DFT results

AlRbS2 (No. 40), (110)-oriented surface, slab thickness = 5.2 Å by PBEsol -> ionization potential (IP) 5.18 eV
BiLiSn3Te5 (No. 160), (11-20)-oriented surface, slab thickness = 8.8 Å by HSEsol -> ionization potential (IP) 4.87 eV